Computed values

Within r²SCAN on HSE06 geometries, Al on Si's site next to a vacancy of O in ZrSiO4 [I41/amd] (charge +2, spin 1/2, about C1 symmetry, nucleus: Zr with 8 O at 2.10 to 2.28 Å, 2.24 Å from the atom with the most spin) (remark: the isotropic part lacks core polarization; in a test radical the isotropic part was over 25% off the all-electron value) is found to have an axial hyperfine parameter b of ⁹¹Zr (defined by A∥ = a + 2b) of 0.18 MHz. Within r²SCAN molecular dynamics, one impact of a neutral 25 eV Xe atom on (100)-oriented Si slab with a 2×1 reconstruction and every dimer atom singly terminated by H (perpendicular incidence, path 1.92 Å from one Si lying 1.2 Å below the top and 0.14 Å from a second Si lying 2.5 Å below the top, slab temperature 0 K, at the time of largest force on the projectile) (remark: one trajectory, not a mean) is found to have a force acting on the projectile of 11.5 eV/Å, an instantaneous distance of the projectile from the nearest silicon atom of 2.35 Å, a projectile depth below the topmost host atom (negative if above) of 0.22 Å and an instantaneous projectile kinetic energy of 15.38 eV. An O atom (bonded to 3 Ga; 2.48 Å from the defect) at an O vacancy (charge 0; the missing O was bonded to 2 In and 1 Ga; nearest metals Ga at 1.5 Å, In at 2.4 Å, In at 2.5 Å, Zn at 2.9 Å and Ga at 2.9 Å) in amorphous multicomponent oxide with In, Ga and Zn cations in a mole ratio of 2:3:1 was studied in HSE06 on r²SCAN geometries (remark: such values missed their lab check; a learned potential made the glass), where its oxygen-17 quadrupolar coupling C_Q equals 6.25 MHz. an individual iron atom on otherwise adsorbate-free NiSi(010) (Pnma indexing, smallest lattice constant b) (allowing chemical reaction with the surface) was studied in r²SCAN+rVV10 (remark: this method missed its lab check; it reacts with the surface, and a lower structure may well be missing; the thin slab distorts; the surface is metastable, as it has a lower form), where its binding energy relative to the free atom (positive = bound) equals 4.73 eV.